* Hf3Co2RuB3 [Amm2]: r2SCAN meta-GGA (remark: doubtful: it includes the strain energy of another functional's geometry) mixing enthalpy with respect to P-62m HfRuB and P-62m HfCoB 12.28 meV atom⁻¹
* Hf3CoRu2B3 [Amm2]: PW91 (remark: doubtful: it includes the strain energy of another functional's geometry) mixing enthalpy with respect to P-62m HfRuB and P-62m HfCoB 5.818 meV atom⁻¹